Calculated properties

## cubic Ni-Cu-In compound Ni2CuIn (Fm-3m)
r2SCAN results
volume: 12.9 Å³/atom